{"compound": "tetragonal BaCuPS4", "space_group": "#82", "method": "GGA-PBEsol", "bulk modulus [GPa]": 36}
{"compound": "Y2AgSn", "space_group": "P4/mmm", "method": "optB88-vdW", "bulk modulus [GPa]": 63}
{"compound": "Cr2InCl6", "space_group": "P-31m", "method": "GGA-PBEsol", "bulk modulus [GPa]": 23}
{"compound": "monoclinic I4MgV", "space_group": "#10", "method": "MACE-MPA-0+D3(BJ) (machine-learned potential)", "bulk modulus [GPa]": 23}